Compound & Space group & System & Method & Heat of solution of Ag [eV] & Heat of solution of Ag at saturation [eV] & Change of volume by one atom of Ag [Å³] \\
\hline
beta-tungsten monoboride & - & dilute Ag impurity & DFT-r2SCAN & 2.71 & 2.71 & 2.4 \\
VTaB$_3$ & Cmcm & dilute Ag impurity & DFT-r2SCAN & 2.82 & 2.82 & 4.8 \\